Simulation summary

Crystal & Symmetry & Functional & Result \\
\hline
ZrS2IBr & P-1 & r²SCAN+rVV10 & avg. Bader charge (Zr) 2.06 e; avg. Bader charge (S) -0.47 e; avg. Bader charge (I) -0.51 e; avg. Bader charge (Br) -0.61 e \\
monoclinic Na3Tl3CrBr8 (sodium thallium chromium bromide) & C2/m & r²SCAN+U+rVV10 & avg. Bader charge (Na) 0.87 e; avg. Bader charge (Tl) 0.68 e; avg. Bader charge (Cr) 1.29 e; avg. Bader charge (Br) -0.74 e \\
trigonal KBiVCl6 (potassium bismuth vanadium chloride) & P-31c & r²SCAN+U+rVV10 & avg. Bader charge (K) 0.87 e; avg. Bader charge (Bi) 1.77 e; avg. Bader charge (V) 1.45 e; avg. Bader charge (Cl) -0.68 e \\
rhombohedral K3Ce3HfS8 (potassium cerium hafnium sulfide) & R-3m & r²SCAN+rVV10 & avg. Bader charge (K) 0.82 e; avg. Bader charge (Ce) 1.88 e; avg. Bader charge (Hf) 2.28 e; avg. Bader charge (S) -1.30 e \\
orthorhombic BaPt2Ga5 intermetallic & Immm & r²SCAN & avg. Bader charge (Ba) 1.27 e; avg. Bader charge (Pt) -1.43 e; avg. Bader charge (Ga) 0.32 e \\
YNiIr2Si2 & Imma & r²SCAN & avg. Bader charge (Y) 1.82 e; avg. Bader charge (Ni) -0.35 e; avg. Bader charge (Ir) -1.53 e; avg. Bader charge (Si) 0.79 e \\
tetragonal ordered HfIn0.5Al0.5 & P4/mmm & r²SCAN & avg. Bader charge (Hf) 0.74 e; avg. Bader charge (In) -1.04 e; avg. Bader charge (Al) -0.43 e \\
C6H9ClN2O2 & C2/c & r²SCAN+rVV10 & avg. Bader charge (C) 0.40 e; avg. Bader charge (H) 0.23 e; avg. Bader charge (O) -1.02 e; avg. Bader charge (N) -0.87 e; avg. Bader charge (Cl) -0.73 e \\